DFT results

The (110) surface of chalcopyrite CuGaSe2 (7.9 Å film) was studied in LDA+U (remark: doubtful: it includes the strain energy of another functional's geometry), where its surface energy γ equals 0.57 J m⁻².
Within r2SCAN meta-GGA, the (010) surface of SnGe3Se3Te (Cm) (4.1 Å film) is found to have a surface energy γ of 0.20 J m⁻².
Within PET-OMAD-S (machine-learned potential), the (110) surface of La5PtZn4 (P4/mmm) (10.4 Å film) (remark: doubtful: the cells may differ in a second way, such as a distortion that only some of them made, so their differences needn't come from the stated change) is found to have a surface energy γ of 0.70 J m⁻².
Within GGA-PBEsol, the (101) surface of Mg4GaSn (P4/mmm) (15.2 Å film) is found to have a surface energy γ of 0.61 J m⁻².
The (110) surface of Sr2Sn3O8 (C2/m) (11.1 Å film) was studied in GGA-PBEsol, where its surface energy γ equals 1.00 J m⁻².
The (11-20) surface of Au3Zn (P-6m2) (7.3 Å film) was studied in GGA-PBEsol, where its surface energy γ equals 1.13 J m⁻².
Within mBEEF, the (110) surface of Al2SiTe (I-42d) (14.7 Å film) (remark: doubtful: it includes the strain energy of another functional's geometry) is found to have a surface energy γ of 0.74 J m⁻².
The (11-20) surface of CdS (R3m) (6.2 Å film) was studied in N12-SX (remark: doubtful: it includes the strain energy of another functional's geometry), where its surface energy γ equals 0.39 J m⁻².